| Crystal | Symmetry | System | Theory | Remark | Result |
|---|---|---|---|---|---|
| the gas-phase ion-pair formation e⁻ + SeO2(OH)2 → SeO2(OH)⁺ + OH⁻ + e⁻ | - | - | r2SCAN-D4//ωB97X-D3(BJ) | not checked against measurements | thermodynamic threshold energy at 0 K 11.33 eV |
| (101)-oriented alpha-cristobalite SiO2 with 4.9 Q3 Si-OH surface sites per nm² | - | band of the bend of CH bonded to two C and Ru (mixed with the C-C stretch of CH bonded to two C and Ru; the 3rd highest in wavenumber of 5 such; 2 modes per cell) at the reacting site after the step O-H* + RuCp2 → O-Ru(C5H5)* + CpH, in-plane cell area of 1.6 nm² | r2SCAN+rVV10 | such values missed their lab check in r2SCAN+rVV10; the product may have lower forms | harmonic vibrational frequency of the band's lowest mode 1052 cm^-1; ν̃_harm of the band's highest-wavenumber component 1057 cm^-1 |
| the reaction Ir(C2H4)2Cp(g) + AlCl3(g) + 2 H2(g) → IrAl(s) + CpH(g) + 2 C2H4(g) + 3 HCl(g) | - | - | rev-vdW-DF2 | this method missed its lab check, putting depositions too far uphill | electronic energy change of the reaction, ΔE 1.07 eV; reaction free energy at 200 °C with each gas at 1 bar -0.47 eV; reaction free energy at 300 °C with each gas at 1 bar -0.79 eV; reaction free energy at 400 °C with each gas at 1 bar -1.10 eV |
| MoSi2(10-11) surface reaction SiH2I2* → SiHI2* + H* (hexagonal crystal structure, Si-terminated slab) | - | - | optB88-vdW//rev-vdW-DF2 | not checked against measurements; the surface itself rearranges; an adsorbate has partly split | reaction energy relative to isolated adsorbed species, without coadsorbate interactions -1.01 eV |
| fluorinated wurtzite ZnO(10-10) with 11.9 F/nm² | - | reaction Zn* + 2 F* + CH3CN(g) → Zn vacancy + ZnF2(CH3CN)(g) at a top Zn atom (originally bonded to 4 F and 1 O), surface area of 1.34 nm² per cell | ωB97M-V//r2SCAN+rVV10 | not checked against measurements; the surface is metastable, as it has a lower form | energy of the overall reaction per atom removed 2.03 eV |
| isolated Ru adatom at the A-type step (square microfacet) of Ru(0001), with every third edge site occupied by In | - | - | r2SCAN+rVV10 | this method missed its lab check on barriers; the adatom is metastable, as it's lower once it enters or rearranges the surface; the program warned about an electronic state; the slab's magnetism may be an artefact; the added element's arrangement is assumed | Eex for descent of the step (from the upper edge) 0.437 eV; Ehrlich–Schwoebel barrier for exchange (step-descent saddle energy minus terrace saddle energy) 0.099 eV |
| the reaction CH2CHCH(CH2)O* → CH2CHCHCH2* + O* on Mo(110) | - | - | RPBE//rev-vdW-DF2 | not checked against measurements | reaction energy relative to isolated adsorbed species, without coadsorbate interactions -1.93 eV |
| bare C54-TiSi2(001) | - | C atom (in C3H9Pt; bonded to 3 H and Pt, and to Ti of the surface; one of 2 alike) of reacted Pt(MeCp)Me3 (split into C3H9Pt (on Si and Ti) and C6H7 (on Ti)), coverage 0.64 per nm² | RPBE ΔSCF on r2SCAN+rVV10 geometries | not checked against measurements; the thin slab distorts; the surface is metastable, as it has a lower form; other products may be lower | C 1s XPS chemical shift vs. C bonded to 3 H and Pt in gas-phase (MeCp)PtMe3 (adsorbate-free surface work function added) -1.22 eV |
| solid Nb(C2H6Se)Cl5 (C2H6Se has SMILES C[Se]C) | - | molecular crystal, space group Cmc21, 2 formula units per primitive cell | r2SCAN+rVV10//rev-vdW-DF2 | the same calculation in rev-vdW-DF2 missed its lab check on differences between like compounds; melting and decomposition are ignored | base-10 logarithm of the vapor pressure in Pa at 25 °C -1.5; base-10 logarithm of the vapor pressure in Pa at 50 °C -0.2; base-10 logarithm of the vapor pressure in Pa at 100 °C 1.9; base-10 logarithm of the vapor pressure in Pa at 150 °C 3.4; T_subl at p_sat = 1 Torr 381 K |
| tetragonal LuB2C2 | P4/mbm | at the r2SCAN equilibrium geometry | r2SCAN with spin–orbit coupling | - | resistivity–mean free path product for transport along a, constant-λ approximation 15.8 ×10⁻¹⁶ Ω m²; ρ₀λ product along c (constant mean free path approximation) 14.4 ×10⁻¹⁶ Ω m²; ρλ (constant λ, from direction-averaged σ) 15.3 ×10⁻¹⁶ Ω m² |
| the gas-phase dissociative electron attachment e⁻ + SnF4(OH2) → SnF4⁻ + H2O | - | - | r2SCAN-D4//ωB97X-D3(BJ) | not checked against measurements | thermodynamic threshold energy at 0 K -1.79 eV |
| gaseous GaMe2(OAc) | - | name: (acetato)dimethylgallium | ωB97M-V//ωB97X-D3(BJ) | the ion is at best metastable | Ga 4p character of the excess-electron orbital in the rearranged anion 45 %; Ga 4s character of the excess-electron orbital in the rearranged anion 21 %; C 2p character of the excess-electron orbital in the rearranged anion 11 %; H 1s character of the excess-electron orbital in the rearranged anion 6 %; O 2p character of the excess-electron orbital in the rearranged anion 4 %; share of the molecular orbital holding the rearranged anion's excess electron that falls outside the free atoms' occupied shells 9 % |